First-principles data

With r2SCAN shifted to the HSE06 gap, we obtain for monoclinic Mo3Y2O12 (C2/c, #15) a refractive index at 589 nm (along b) of 2.12, a refractive index at 589 nm (at 27° from c) of 2.18 and a refractive index at 589 nm (at 46° from a) of 2.22. Experimentally, Mo3Y2O12 (phase not stated) has a refractive index of 2.03 (at 589 nm, in the basal plane).
Calculations on triclinic CoSb2O3Cl2 (P-1, #2) with r2SCAN+U+rVV10 shifted to the HSE06 gap yield a refractive index at 589 nm (at 31° from b) of 2.05, a refractive index at 589 nm (at 27° from c) of 2.13 and a refractive index at 589 nm (at 34° from a) of 2.24.
With r2SCAN shifted to the HSE06 gap, we obtain for orthorhombic TaLaO4 a refractive index at 589 nm (along a) of 2.15, a refractive index at 589 nm (along b) of 2.12 and a refractive index at 589 nm (along c) of 2.13.
Calculations on orthorhombic GaInF4 (Cmcm, #63) with r2SCAN shifted to the HSE06 gap yield a refractive index at 589 nm (along a) of 1.92, a refractive index at 589 nm (along b) of 1.75 and a refractive index at 589 nm (along c) of 1.78.